Simulation summary

When tetragonal Ga2AuKTe4 (#82) is calculated with PBEsol (remark: doubtful: the cell and its end members may not have kept one structure), the mixing energy relative to AuGaTe2 and KGaTe2 in the I-42d structure is 109.8 meV per atom.